Calculated properties

| compound | system | functional | remark | result |
|---|---|---|---|---|
| hydroxylated (001) surface of monoclinic HfO2 with 7.6 bridging OH groups per nm² | F atom (bonded to Hf of the surface) of reacted HF (split into F (on Hf) and H (on O)), coverage = 0.95/nm2 | HSE06 ΔSCF on r2SCAN+rVV10 geometries | its lab check passed, but had no case like this; other products may be lower | F 1s binding energy (referenced to the vacuum level of the adsorbate-free surface, calibrated to one measured line) 688.95 eV |
| H interstitial near where Al2SiO5 meets the (0001) face of GaN | 1.8 Å from interface 1 on the GaN side, Ga-polar GaN(0001)/Al2SiO5, bound to 1 N in the +1 charge state and 1 Ga in the -1 state | TASK | one site in one model; shallow levels aren't counted; its depth differs with its charge | q(EF = E_VBM), GaN 1 e; stable charge state at the CBM of GaN -1 e |